First-principles data

1. TiIrO$_{4}$ (I4$_{1}$md): r2SCAN+rVV10 density of states within about 0.4 eV of the Fermi level 0.411 states/eV per atom
2. Ba3NiO5 (I4/mcm), N substituting for O (next to 6 Ba), 1 in 20: r2SCAN+rVV10 density of states within about 0.4 eV of the Fermi level 0.384 states/eV per atom, spin polarisation near the Fermi level -50.35 %, net spin moment of the cell 12.97 μB, largest spin moment on one atom 1.957 μB